{"compound": "Ag₂CuPO₄", "space_group": "No. 1", "system": "uniaxially strained by -0.8% along [001]", "method": "BEEF-vdW", "volume [Å³ per atom]": 13.8}
{"compound": "TmMn₂Sn₂", "space_group": "No. 139", "method": "GGA-PBEsol", "density [g/cm³]": 8.583, "mean distance to the nearest neighbour [Å]": 2.706, "lattice constant a [Å]": 4.075, "lattice constant c [Å]": 12.03, "mean distance from the Sn site to its 5 nearest neighbours [Å]": 2.634}
{"compound": "C5H5NS3", "space_group": "P-1", "method": "rVV10", "density [g/cm³]": 1.641, "mean distance to the nearest neighbour [Å]": 1.300, "lattice constant a [Å]": 6.264, "lattice constant b [Å]": 6.534, "lattice constant c [Å]": 9.105, "mean distance from the S site to its first shell of neighbours [Å]": 1.607}
{"compound": "HgSnS", "space_group": "Cmcm", "system": "at 1.5 GPa", "method": "rev-vdW-DF2", "volume [Å³ per atom]": 25.2}
{"compound": "Cs2AgPbBr5Cl", "space_group": "I4mm", "method": "r²SCAN", "volume [Å³ per atom]": 35.0}
{"compound": "LaPtGaSi", "space_group": "Cmcm", "method": "r²SCAN", "bulk modulus [GPa]": 109}
{"compound": "NaLiNb₂Se₄", "space_group": "No. 164", "method": "r²SCAN", "volume [Å³ per atom]": 19.3}
{"compound": "C3H3N3S3", "space_group": "P-1", "system": "at 1 GPa", "method": "rVV10", "lowest optical phonon at the zone centre (negative if imaginary) [cm⁻¹]": 24.12}